DFT results

r2SCAN meta-GGA run on CaGdLuO4 in Pnma, #62 finished: bulk modulus = 117 GPa
r2SCAN meta-GGA run on LuSc3O6 in R3, #146 finished: bulk modulus = 181 GPa
r2SCAN meta-GGA run on Ta4Nb4NiBeSi2 in P4, #75 finished: bulk modulus = 207 GPa
r2SCAN meta-GGA run on ordered W0.5Mo0.5 in Cmmm, #65 finished: bulk modulus = 297 GPa